Q: What does r²SCAN give for monoclinic K3NaZn2Sn2 (space group Pm)?
A: The ΔE(VB1–VB2) is 0.56 eV.

Task: estimate the r2SCAN+rVV10 result for tetragonal BaPbBr4 (space group P4/mmm).
Answer: ΔE(VB1–VB2) 0.00 eV

Task: estimate the r²SCAN result for trigonal K3Li2PtF9 (space group P-3m1).
Answer: ΔE(VB1–VB2) 0.00 eV

Q: What does r2SCAN+rVV10 give for monoclinic C5H5BO4 (space group P2_1/c)?
A: The ΔE(VB1–VB2) is 0.00 eV.

Q: What does r²SCAN give for monoclinic BeAlH5 (space group P2_1)?
A: The ΔE(VB1–VB2) is 0.39 eV.

Q: What does r²SCAN give for monoclinic La3AgO6 (space group P2/m)?
A: The ΔE(VB1–VB2) is 0.20 eV.

Q: What does r2SCAN+rVV10 give for C23H28NO3P (space group P1)?
A: The ΔE(VB1–VB2) is 0.73 eV.

Task: estimate the r²SCAN result for CaMgTi2O6 (space group C2/c).
Answer: ΔE(VB1–VB2) 0.00 eV

Task: estimate the r²SCAN result for orthorhombic Cu2SiO3 (space group Cmc2_1).
Answer: ΔE(VB1–VB2) 0.00 eV

Q: What does r²SCAN give for tetragonal Na5Tm4Si4O16F (space group I-4)?
A: The ΔE(VB1–VB2) is 0.00 eV.

Q: What does r2SCAN+rVV10 give for Cs3KHg2Cl8 (space group P-3m1)?
A: The ΔE(VB1–VB2) is 0.00 eV.

Q: What does r²SCAN give for Sr2AlO3F (space group P4/nmm)?
A: The ΔE(VB1–VB2) is 0.00 eV.

Task: estimate the r2SCAN+rVV10 result for triclinic C9H10NO9Tb (space group P-1).
Answer: ΔE(VB1–VB2) 0.10 eV

Task: estimate the r2SCAN+rVV10 result for monoclinic ordered In0.5Al0.5Se (space group Cm).
Answer: ΔE(VB1–VB2) 0.54 eV

Q: What does r²SCAN give for monoclinic Cd3(SeO3)2Cl2 (space group C2/m)?
A: The ΔE(VB1–VB2) is 0.20 eV.

Q: What does r²SCAN give for monoclinic PbYF5 (space group C2/c)?
A: The ΔE(VB1–VB2) is 0.02 eV.